Simulation summary

PBEsol+DMFT predicts that Ti3Ru2Cu in P4/mmm has a largest lasting moment of a d shell in the paramagnet of 0.128 μB, a largest instantaneous moment of a d shell of 1.612 μB and a mass enhancement of the quasiparticles of 1.145.

rVV10 gives a two-dimensional (2D) nanosheet of trigonal SrH$_{2}$S$_{2}$ in P$\bar{3}$m1 (1 monolayer) an electron affinity of 1.66 eV.

r2SCAN+D4 predicts that a neutral missing gallium atom (site 5 of 6) in rhombohedral Ga$_{6}$InP$_{7}$ in R3m (supercell of 42 atoms) (remark: doubtful: the moment doesn't fit the electron count, so bands are partly filled on this k-mesh) has a calculated widest gap near the Fermi level of 0.855 eV and a calculated gap between filled and empty levels of 0.000 eV.

HSE06 gives the (100) surface plane of monoclinic Zn$_{6}$S$_{5}$Te in C2 (11.6 Å thick) an electron affinity of 3.34 eV.